rSCAN predicts that NiAlO3 (space group No. 161) (constrained to the TiNiO3 lattice) has a total magnetic moment per atom of 0.20 Bohr magnetons per atom.